First-principles data

compound  case  theory  remark  result
rearranged F-containing amorphous HfO2 after replacement of 3.3 O/nm² with 2 F each  reaction O(surface) + F2(g) → 2 F(surface) + 1/2 O2(g), 1.20 nm² cell  RPBE//r2SCAN+rVV10  not checked against measurements; a rebuilt layer, which a real surface needn't reach; one patch of a glass that a learned potential made; the slab may be too thin  coverage-averaged reaction energy, 0 → this coverage -4.25 eV
Si(100)-(2×1), with one OH and one H on each dimer, and every OH on the same side of the row, after replacing 1.7 OH per nm² by F  reaction OH(surface) + 1/2 F2(g) → F(surface) + 1/2 O2(g) + 1/2 H2(g), 1.18 nm² cell  r2SCAN+rVV10  this method missed its lab check on metals  coverage-averaged reaction energy, 0 → this coverage -0.69 eV
initially bare Si0.5Ge0.5(100), with buckled dimers (p(2×2)), after adsorbing 4.9 HF per nm²  reaction HF(g) → HF(surface, split or whole), 1.23 nm² cell  (RPA+rSE)@PBEsol//r2SCAN+rVV10  r2SCAN+rVV10 missed its lab check on metals; a rebuilt layer, which a real surface needn't reach; one random arrangement of the alloy  coverage-averaged reaction energy, 0 → this coverage -2.43 eV
otherwise bare amorphous InGaZnO4 slab carrying 6.0 adsorbed HF per nm²  reaction HF(g) → HF(surface, split or whole), 1.16 nm² cell  r2SCAN+rVV10  not checked against measurements; a rebuilt layer, which a real surface needn't reach; one patch of a glass that a learned potential made  coverage-averaged reaction energy, 0 → this coverage -1.78 eV; mean differential reaction energy over the coverage step from 3.4 per nm² to this coverage -1.57 eV
F adsorbed on clean Ge(100)-p(2×2) with tilted dimers, 4.7 atoms/nm²  reaction 1/2 F2(g) → F(surface), 1.28 nm² cell  RPBE//r2SCAN+rVV10  r2SCAN+rVV10 missed its lab check on metals  coverage-averaged reaction energy, 0 → this coverage -3.32 eV; mean differential reaction energy over the coverage step from 3.1 per nm² to this coverage -3.28 eV
initially bare Cu(110), after adsorbing 8.4 I per nm²  reaction I(g) → I(surface), 0.72 nm² cell  r2SCAN+rVV10  this method missed its lab check; a rebuilt layer, which a real surface needn't reach  coverage-averaged reaction energy, 0 → this coverage -2.77 eV
N adsorbed on clean Ru(0001), coverage 1.3 nm⁻²  reaction NH3(g) → N(surface) + 3/2 H2(g), 0.76 nm² cell  rev-vdW-DF2//r2SCAN+rVV10  r2SCAN+rVV10 missed its lab check  coverage-averaged reaction energy, 0 → this coverage -0.42 eV
initially adsorbate-free monoclinic ZrO2(-111) after uptake of 0.8 HCl per nm²  reaction HCl(g) → HCl(surface, split or whole), 1.33 nm² cell  HSE06//r2SCAN+rVV10  not checked against measurements  coverage-averaged reaction energy, 0 → this coverage -1.78 eV
initially bare Mo(110), after adsorbing 14.3 Cl per nm²  reaction Cl(g) → Cl(surface), 0.84 nm² cell  rev-vdW-DF2//r2SCAN+rVV10  r2SCAN+rVV10 missed its lab check; a rebuilt layer, which a real surface needn't reach  coverage-averaged reaction energy, 0 → this coverage -3.48 eV
initially bare anatase TiO2(101), after replacing 3.4 O per nm² by S  reaction O(surface) + H2S(g) → S(surface) + H2O(g), 1.16 nm² cell  HSE06//r2SCAN+rVV10  not checked against measurements  coverage-averaged reaction energy, 0 → this coverage 0.24 eV; mean differential reaction energy over the coverage step from 2.6 per nm² to this coverage 0.31 eV
Br adsorbed on clean Al(111), coverage 1.2 nm⁻²  reaction 1/2 Br2(g) → Br(surface), 0.83 nm² cell  RPBE//r2SCAN+rVV10  r2SCAN+rVV10 missed its lab check  coverage-averaged reaction energy, 0 → this coverage -1.51 eV
(0001) surface of α-Al2O3 with 0.7 HBr per nm² adsorbed on the clean surface  reaction HBr(g) → HBr(surface, split or whole), 1.37 nm² cell  r2SCAN+rVV10  not checked against measurements  coverage-averaged reaction energy, 0 → this coverage -2.25 eV